Simulation summary

Within r2SCAN+rVV10, the removal of one surface atom as SiCl(g) on Si0.5Ge0.5(100), with OH on each dimer's Si and H on its Ge, on alternate sides of the row, after replacing 2.4 OH per nm² by Cl (1.23 nm² cell) (remark: not checked against measurements; an upper bound; one random arrangement of the alloy) is found to have an E_rem, lowest value among the sites found, any ligands sourced from the surface of 5.75 eV.
Within r2SCAN-D4//ωB97X-D3(BJ), the unimolecular gas-phase decomposition of RuH(PF3)4 to RuH(PF3)3 + PF3 (remark: not checked against measurements) is found to have a BDE(0 K) of 1.90 eV.